Computed values

r2SCAN run on low-density amorphous structure of InGaZnO4 at 5.53 grams per cubic centimetre, In atom (neighbours O at 2.06, 2.10, 2.10, 2.14, 2.20 and 2.56 Å; nearest metal Ga at 3.10 Å; 2.64 Å from the defect) at interstitial H (charge +1; as a hydroxyl; nearest metals In at 2.6 Å, In at 2.6 Å, Ga at 2.8 Å, Zn at 3.1 Å and In at 3.1 Å) (remark: such values missed their lab check, which had only other elements; a learned potential made the glass; includes a lasting rearrangement of the glass) finished: ¹¹⁵In quadrupolar coupling constant C_Q = 276 MHz, asymmetry η_Q of the quadrupole coupling tensor = 0.11